Relaxed structures from a DFT study of the aqueous cleavage of the Si-O bond of SiF3-OSiH3 (a cluster model of SiO2) by water (helped by HF); 3 further explicit waters

They can include metastable forms and fragments. Learned potentials proposed many of the starting structures.

The products' complex (4 F, 12 H, 5 O and 2 Si atoms, singlet), relaxed in B3LYP-D4 in a continuum of water:
23
pbc="F F F"
F 1.136 -2.905 2.655
Si 0.678 -1.818 1.591
F 0.454 -2.587 0.218
F -0.764 -1.337 2.055
O -0.89 1.454 0.33
Si -1.372 1.977 1.828
O 1.765 -0.671 1.52
F 1.818 0.096 -2.681
O -1.939 -0.6 -1.125
O -0.057 -1.377 -2.811
O 1.727 1.212 -0.264
H -2.675 1.331 2.105
H -0.377 1.605 2.863
H -1.543 3.452 1.837
H 1.787 0.065 0.826
H -0.782 -1.092 -2.174
H 2.363 1.939 -0.172
H -1.588 0.132 -0.56
H -2.182 -1.306 -0.506
H 0.991 -0.542 -2.751
H -0.452 -1.36 -3.698
H 1.83 0.854 -1.179
H 0.072 1.478 0.093
